First-principles data

trigonal diindium trisulfide (P-3m1), 2D slab, 1L nanosheet | PBE+D3 | ionization potential (IP): 6.92 eV